First-principles data

- Ac2MgMnS6 (P2_1/c): r2SCAN other spins edge below the valence band top 0.07 eV, other spins edge above the conduction band bottom 1.03 eV
- Ag2Au9Sb (P4/mmm): r2SCAN unscreened plasma energy of free electrons 5.81 eV, least unscreened plasma energy over polarisations 5.59 eV, plasmonic quality −ε1/ε2 at 633 nm 1.4, sunlight absorbed by an opaque piece 25 %, daylight through a 10 nm film 35 %, width of hyperbolic range 0.00 eV
- Sc2Se2S (Immm): HSE06 theoretical least direct gap 1.87 eV, theoretical band gap with spin-orbit coupling 1.15 eV
- CrVO2Br2 (Pmm2): HSE06 theoretical band gap 2.40 eV